With MN15, we obtain for LaCsSeTe [R3m] a calculated band-gap energy of 3.29 eV.

With PBEsol+DMFT, we obtain for the (11-20) surface plane of CoFePt [P-6m2, No. 187] (8.2 Å thin film) a calculated band-gap energy of 0.00 eV.

With MS1, we obtain for a neutral vacant Ag site (Vac_Ag) (site 1 of 2) in Ag₃AlAu₄ [P4/mmm, No. 123] (32 atoms per supercell, pure elements as reference) (remark: doubtful: it includes the strain energy of another functional's geometry) a defect formation enthalpy ΔH_f of 1.02 eV.

Calculations on MgLa2FeSe6 [R-3] with PBEsol yield a net spin moment of 0.14 μ_B/atom.

Calculations on In replacing Al (In_Al) in Al₂Pd [Fm-3m, No. 225] (1 in every 32 substituted) with PBEsol (remark: doubtful) yield a N(E) within ~0.4 eV of E_F of 0.342 states/eV per atom.

Calculations on ordered Ta₀.₆Nb₀.₄C [Immm, No. 71] with r2SCAN yield a formation energy from the elements of -0.73 eV/atom.

Calculations on the (110) surface plane of ordered Rb₀.₅K₀.₅Au [Amm2, No. 38] (10.0 Å thin film) with PBEsol yield an electron affinity χ of 2.71 eV.

Calculations on VIr2 [I41/amd] with LDA (remark: doubtful: it includes the strain energy of another functional's geometry) yield a formation energy from the elements of -0.47 eV/atom.

With PBEsol+D3(BJ), we obtain for a freestanding sheet of Sb₆Se₄Te₅ [C2/m, No. 12] (2 ML) a VBM depth below vacuum of 4.86 eV.

Calculations on a film, in (110) orientation, of In₂Pd₃Sb (thickness t ≈ 12 Å (ordered-cell indices), Tl substitution at the outermost In sites) with r2SCAN yield a N(E) within ~0.2 eV of E_F of 0.411 states/eV per atom.

Calculations on the (11-20) surface of LaYPS [R3m] (10.1 Å film) with MACE-MPA-0 (machine-learned potential) yield a surface energy σ of 1.15 J m-2.

Calculations on vanadium replacing Al in elpasolite AlF₆NaRb₂ (1 in every 4 substituted) with BLYP (remark: doubtful: it includes the strain energy of another functional's geometry) yield a substitution energy E_sub of 2.47 eV.

With PBEsol, we obtain for NbNi [P4/mmm, No. 123] an average volume per atom of 13.8 Å^3/atom.

With HSE06, we obtain for the (001) surface plane of AgF₄Mg [P2₁/c, No. 14] (8.1 Å thin film) a N(E) within ~0.2 eV of E_F of 0.407 states/eV per atom.

With r2SCAN+D3(BJ), we obtain for the (010) surface plane of BiCaO₃ [P2₁/c, No. 14] (6.0 Å thin film) a VBM depth below vacuum of 5.81 eV.

Calculations on the (100) surface plane of Br₃CaCs [Cmcm, No. 63] (6.4 Å thin film) with HSE06 yield a surface energy σ of 0.26 J m-2.